First-principles data

BaMg2In2 [I4/mmm]
functional: r2SCAN+rVV10
average volume per atom: 29.5 Å3/atom